Calculated properties

| compound | space group | method | result |
|---|---|---|---|
| AlCuTm | P-62m | r²SCAN | Ep,mid/Ep,max of the three principal plasma energies 0.79; solar absorptance αs (flat surface) 41 %; visible light transmittance of a film 10 nm thick 24.5 %; plasmonic FOM (−Re ε/Im ε) at 555 nm 0.05; optical reflectance for 555 nm light 54 %; reflectivity difference ΔR between polarisations at λ = 555 nm 1 points |
| Cu8As | I4/mmm | r2SCAN+rVV10 | Ep,mid/Ep,max of the three principal plasma energies 0.93; solar absorptance αs (flat surface) 26 %; visible light transmittance of a film 10 nm thick 31 %; plasmonic FOM (−Re ε/Im ε) at 633 nm 1.04; optical reflectance for 633 nm light 71 %; reflectivity difference ΔR between polarisations at λ = 633 nm 1 points |
| PdMgSr | P2_1/c | r²SCAN | Ep,mid/Ep,max of the three principal plasma energies 0.89; solar absorptance αs (flat surface) 34 %; visible light transmittance of a film 10 nm thick 45 %; plasmonic FOM (−Re ε/Im ε) at 633 nm 0.98; optical reflectance for 633 nm light 67 %; reflectivity difference ΔR between polarisations at λ = 633 nm 17 points |
| cubic Laves phase W2Hf | - | r²SCAN | Ep,mid/Ep,max of the three principal plasma energies 1; solar absorptance αs (flat surface) 42 %; visible light transmittance of a film 200 nm thick 0.00 %; plasmonic FOM (−Re ε/Im ε) at 555 nm 0.00; optical reflectance for 555 nm light 58 %; reflectivity difference ΔR between polarisations at λ = 555 nm 0 points |